First-principles data

transition-state theory on PBEsol gives an individual In adatom at the Pt(111) B-step with triangular microfacets (remark: the same calculation in r2SCAN+rVV10 missed its lab check on barriers; only a scale, as the barrier is under 3 kT) a Γ$_{hop}$ per path on the terrace at 250 °C of 1e+11 s⁻¹ and a Γ$_{hop}$ per path on the terrace at 400 °C of 1.9e+11 s⁻¹.